Simulation summary

| Compound | Case | Theory | Remark | TS bond length of the new Ta-O bond [angstrom] | TS bond length of the new H-O bond [angstrom] | TS bond length of the new H-N bond [angstrom] | Transition-state O-H bond length, shorter of the two bonds broken [angstrom] | Transition-state O-H bond length, longer of the two bonds broken [angstrom] | Saddle-point distance R(Ta···N) of the bond broken in the reaction [angstrom] |
|---|---|---|---|---|---|---|---|---|---|
| OH-terminated α-cristobalite SiO2(101) with 4.9 OH nm⁻² as single silanols | reaction O-Ta(NtBu)(NEtMe)2* + H2O → O-Ta(NtBu)(NEtMe)(OH)* + HNEtMe (co-reactant's ligand exchange; following O-H* + Ta(NtBu)(NEtMe)3 → O-Ta(NtBu)(NEtMe)2* + HNEtMe; the grafted Ta is bonded to one O of the surface), 1.63 nm² surface cell | r2SCAN+rVV10 | the reference surface relaxed to a lower form | 2.40 | 1.55 | 1.47 | 1.01 | 1.10 | 2.10 |